Simulation summary

Ba₄Ge₃O₁₀ (#15); r²SCAN; bulk modulus B 58 GPa
Li₂TiCl₆ (#148); r2SCAN+rVV10; bulk modulus B 20 GPa
GdAg₇ZnSn₃Te₄Se₈ (#1); r²SCAN; bulk modulus B 37 GPa
Pt₃In₅ (#87); r²SCAN; bulk modulus B 116 GPa
Ba₆CaNi₂W₃O₁₈ (#164); r2SCAN+U; bulk modulus B 135 GPa
Mn₃B₄ (#71); r²SCAN; bulk modulus B 242 GPa
Hf3C2Te2 (R-3m); r2SCAN+D4; bulk modulus B 66 GPa
Ba3Ca3Au2Si (P-62m); r²SCAN; bulk modulus B 30 GPa
Mg₂S₂Cl₃ (#2); r²SCAN; bulk modulus B 11 GPa
Ag₁₃Cu₁₀Te₃I₂₁ (#25); r2SCAN+rVV10; bulk modulus B 27 GPa
GaCl2F (P-1); r2SCAN+rVV10; bulk modulus B 23 GPa
LaPdSe (P4/nmm); r²SCAN; bulk modulus B 75 GPa
Li₂CdGeSe₄ (#121); r2SCAN+rVV10; bulk modulus B 39 GPa
La₂NdAlBr₃ (#123); r2SCAN+rVV10; bulk modulus B 47 GPa
Ga₇SiCN₇ (#160); r²SCAN; bulk modulus B 194 GPa
ordered CdGe₀.₅Si₀.₅As₂ (#82); r2SCAN+rVV10; bulk modulus B 67 GPa